MgLi2I4 (Cmmm), neutral missing lithium atom, simulation box of 42 atoms | HSE06 (remark: doubtful: the run may have ended in a false, metastable or unconverged electronic or spin state) | calculated largest gap near EF 4.230 eV | calculated E_LUMO − E_HOMO 0.000 eV
Hf4Ca3SrO12 (Pm), substitutional indium on the calcium site (site 2 of 3), 1/6 substitution | PBEsol | total magnetization of the cell 1 μ_B | maximum site-projected spin moment 0.223 μ_B
NiY2Ge6 (Amm2), (010) surface plane, film 7.9 angstroms in thickness | optPBE-vdW (remark: doubtful) | mean density of states in a window of roughly ±0.2 eV centred on EF 0.425 states/eV per atom
LiC6 (P6/mmm), (10-10) surface, 7.5 Å film | PBEsol | surface energy per unit area 4.06 J m-2